Simulation summary

| compound | space group | system | functional | remark | result |
|---|---|---|---|---|---|
| β-Si3N4 | P63/m | Si_i center, charge -1, spin 1/2, about Cs symmetry, nucleus: N with 3 Si at 1.70 to 1.83 Å, 2.85 Å from the atom with the most spin, mean of 2 alike | hybrid DFT (HSE06) | - | isotropic ¹⁴N hyperfine coupling a 6.08 MHz; axial ¹⁴N hyperfine coupling b (A∥ = a + 2b) 2.23 MHz; quadrupole coupling eQVzz/h of ¹⁴N -2.16 MHz; field-gradient asymmetry η 0.11; net spin on the atom (in its Voronoi cell) 0.047 electrons; net s spin on the atom (in its PAW sphere) 0.002 electrons |
| Si2N2O | Cmc21 | V_O-V_Si associate, charge 0, spin 1, about C1 symmetry, nucleus: N with 2 Si at 1.69 Å, with the most spin | r2SCAN on HSE06 geometries | the ground state is unsure; in a test radical the isotropic part was over 25% off the all-electron value | isotropic ¹⁴N hyperfine coupling a 33.1 MHz; axial ¹⁴N hyperfine coupling b (A∥ = a + 2b) 17.9 MHz |
| 3C-SiC | F-43m | N_C-V_C associate, 3C polytype, charge 0, spin 1/2, about Cs symmetry, nucleus: N with 3 Si at 1.79 to 1.80 Å, part of the defect, 3.63 Å from the atom with the most spin | PBEsol on HSE06 geometries | - | isotropic ¹⁴N hyperfine coupling a -1.30 MHz; axial ¹⁴N hyperfine coupling b (A∥ = a + 2b) -0.05 MHz; quadrupole coupling eQVzz/h of ¹⁴N -1.81 MHz; net spin on the atom (in its Voronoi cell) -0.001 electrons |
| hexagonal BN | - | V_B-H_i associate, at the measured lattice, charge -1, spin 1/2, about C2v symmetry, nucleus: N with 3 B at 1.43 to 1.47 Å, 2.45 Å from the atom with the most spin, mean of 2 alike | hybrid DFT (HSE06) | - | isotropic ¹⁴N hyperfine coupling a 7.12 MHz; axial ¹⁴N hyperfine coupling b (A∥ = a + 2b) 1.31 MHz; quadrupole coupling eQVzz/h of ¹⁴N 0.07 MHz; net spin on the atom (in its Voronoi cell) 0.020 electrons; net s spin on the atom (in its PAW sphere) 0.003 electrons; net p spin on the atom (in its PAW sphere) 0.015 electrons |
| InGaZnO4 | P2/m | N_O-N_O associate, Ga and Zn ordered in rows, charge +3, spin 1/2, on the O site with 2 Ga and 2 Zn at a mean 1.99 Å and the O site with 1 Ga and 3 In at a mean 2.15 Å, about Cs symmetry, nucleus: N with 1 N at 1.18 Å and 1 Ga at 1.98 Å, part of the defect, 1.18 Å from the atom with the most spin | r2SCAN on HSE06 geometries | in a test radical the isotropic part was over 25% off the all-electron value | isotropic ¹⁴N hyperfine coupling a 9.82 MHz; axial ¹⁴N hyperfine coupling b (A∥ = a + 2b) 16.4 MHz |
| α-GaN | - | Si_Ga-V_Ga associate, charge 0, spin 1, about C1 symmetry, nucleus: N with 3 Ga at 1.92 to 1.93 Å, with the most spin | hybrid DFT (HSE06) | the ground state is unsure | isotropic ¹⁴N hyperfine coupling a 18.2 MHz; axial ¹⁴N hyperfine coupling b (A∥ = a + 2b) 19.2 MHz; quadrupole coupling eQVzz/h of ¹⁴N 4.22 MHz; field-gradient asymmetry η 0.04; net spin on the atom (in its Voronoi cell) 0.850 electrons; net s spin on the atom (in its PAW sphere) 0.024 electrons |
| wurtzite AlN | P63mc | N_Al center, charge -2, spin 1, about Cs symmetry, nucleus: N with 3 Al at 1.79 to 1.80 Å, 2.76 Å from the atom with the most spin, mean of 2 alike | r2SCAN on HSE06 geometries | in a test radical the isotropic part was over 25% off the all-electron value | isotropic ¹⁴N hyperfine coupling a 7.18 MHz; axial ¹⁴N hyperfine coupling b (A∥ = a + 2b) 1.76 MHz |
| cubic In2O3 | - | N_i center, charge +1, spin 1, about C1 symmetry, nucleus: N with 1 O at 1.25 Å and 3 In at 2.25 to 2.42 Å, part of the defect and with the most spin | hybrid DFT (HSE06) | - | isotropic ¹⁴N hyperfine coupling a 17.4 MHz; axial ¹⁴N hyperfine coupling b (A∥ = a + 2b) -16.3 MHz; quadrupole coupling eQVzz/h of ¹⁴N 1.78 MHz; field-gradient asymmetry η 0.39; net spin on the atom (in its Voronoi cell) 1.130 electrons; net s spin on the atom (in its PAW sphere) 0.026 electrons |
| α-quartz SiO2 | P3221 | Al_Si-N_O associate, charge 0, spin 1, about C1 symmetry, nucleus: N with 1 Si at 1.77 Å and 1 Al at 1.93 Å, part of the defect and with the most spin | PBEsol on HSE06 geometries | - | isotropic ¹⁴N hyperfine coupling a 17.1 MHz; axial ¹⁴N hyperfine coupling b (A∥ = a + 2b) -19.9 MHz; quadrupole coupling eQVzz/h of ¹⁴N -4.65 MHz; net spin on the atom (in its Voronoi cell) 1.658 electrons |
| wurtzite ZnO | P63mc | interstitial N, charge +2, spin 1/2, about Cs symmetry, nucleus: N with 2 O at 1.33 to 1.36 Å and 1 Zn at 1.97 Å, part of the defect and with the most spin | PBEsol on HSE06 geometries | this charge is never the stable one | isotropic ¹⁴N hyperfine coupling a 26.9 MHz; axial ¹⁴N hyperfine coupling b (A∥ = a + 2b) 36.3 MHz; quadrupole coupling eQVzz/h of ¹⁴N 5.01 MHz; net spin on the atom (in its Voronoi cell) 0.596 electrons |